Computed values

| Compound | Symmetry | Method | Result |
|---|---|---|---|
| Zn₃Pt₂La | C2/m | r2SCAN meta-GGA | unscreened free-carrier plasma energy ħω_p 4.20 eV; smallest principal value of unscreened ħω_p 3.06 eV; lowest plasmon frequency 12.16 eV; plasmonic figure of merit −ε′/ε″ at 633 nm 0.58; solar absorptivity of the opaque material 36 %; daylight transmission at 10 nm thickness 30 % |
| La2Rh3GaGe4 | P-4m2 | r2SCAN meta-GGA | unscreened free-carrier plasma energy ħω_p 4.18 eV; smallest principal value of unscreened ħω_p 2.50 eV; lowest plasmon frequency 15.22 eV; plasmonic figure of merit −ε′/ε″ at 633 nm 0.17; solar absorptivity of the opaque material 43 %; daylight transmission at 10 nm thickness 33 % |
| Zn₃AgSc₄ | P4/mmm | r2SCAN meta-GGA | unscreened free-carrier plasma energy ħω_p 4.20 eV; smallest principal value of unscreened ħω_p 3.93 eV; lowest plasmon frequency 12.74 eV; plasmonic figure of merit −ε′/ε″ at 633 nm 0.06; solar absorptivity of the opaque material 47 %; daylight transmission at 10 nm thickness 34 % |
| ZrIr5Al4 | P4/mmm | r2SCAN meta-GGA | unscreened free-carrier plasma energy ħω_p 5.21 eV; smallest principal value of unscreened ħω_p 4.89 eV; lowest plasmon frequency 23.91 eV; solar absorptivity of the opaque material 48 %; daylight transmission at 10 nm thickness 28 %; bandwidth of hyperbolic dispersion 0.00 eV |
| Sr2PdPt4As3 | P-4m2 | r2SCAN meta-GGA | unscreened free-carrier plasma energy ħω_p 3.95 eV; smallest principal value of unscreened ħω_p 2.87 eV; lowest plasmon frequency 13.81 eV; solar absorptivity of the opaque material 48 %; daylight transmission at 10 nm thickness 30 %; bandwidth of hyperbolic dispersion 0.00 eV |
| Ga₆AgSc | Cmmm | r2SCAN meta-GGA | unscreened free-carrier plasma energy ħω_p 6.31 eV; smallest principal value of unscreened ħω_p 5.57 eV; lowest plasmon frequency 13.55 eV; plasmonic figure of merit −ε′/ε″ at 633 nm 0.74; solar absorptivity of the opaque material 23 %; daylight transmission at 10 nm thickness 12 % |
| GaCo₄S₈ | F4̄3m | r2SCAN meta-GGA | unscreened free-carrier plasma energy ħω_p 1.10 eV; lowest plasmon frequency 21.42 eV; solar absorptivity of the opaque material 62 %; daylight transmission at 10 nm thickness 32 %; mean imaginary dielectric constant ε₂ due to interband transitions at wavelengths of 800 to 2500 nm 6.7 |
| RuY₂Si | P2₁/m | r2SCAN meta-GGA | unscreened free-carrier plasma energy ħω_p 2.74 eV; smallest principal value of unscreened ħω_p 2.03 eV; lowest plasmon frequency 15.12 eV; plasmonic figure of merit −ε′/ε″ at 633 nm 0.24; solar absorptivity of the opaque material 42 %; daylight transmission at 10 nm thickness 29 % |
| CaGaSi | I41md | r2SCAN meta-GGA | unscreened free-carrier plasma energy ħω_p 4.38 eV; smallest principal value of unscreened ħω_p 4.19 eV; lowest plasmon frequency 13.87 eV; solar absorptivity of the opaque material 53 %; daylight transmission at 10 nm thickness 36 %; bandwidth of hyperbolic dispersion 0.00 eV |
| CuCoYSi₂ | I4̄m2 | r2SCAN meta-GGA | unscreened free-carrier plasma energy ħω_p 4.52 eV; smallest principal value of unscreened ħω_p 4.26 eV; lowest plasmon frequency 16.67 eV; plasmonic figure of merit −ε′/ε″ at 633 nm 0.14; solar absorptivity of the opaque material 47 %; daylight transmission at 10 nm thickness 33 % |
| PdCo₂Ta | P4/mmm | r2SCAN meta-GGA | unscreened free-carrier plasma energy ħω_p 3.32 eV; smallest principal value of unscreened ħω_p 3.12 eV; lowest plasmon frequency 15.68 eV; solar absorptivity of the opaque material 39 %; daylight transmission at 10 nm thickness 8 %; bandwidth of hyperbolic dispersion 0.00 eV |
| Ni₅ScB₂ | Immm | r2SCAN meta-GGA | unscreened free-carrier plasma energy ħω_p 4.35 eV; smallest principal value of unscreened ħω_p 3.22 eV; lowest plasmon frequency 18.98 eV; plasmonic figure of merit −ε′/ε″ at 633 nm 0.40; solar absorptivity of the opaque material 35 %; daylight transmission at 10 nm thickness 21 % |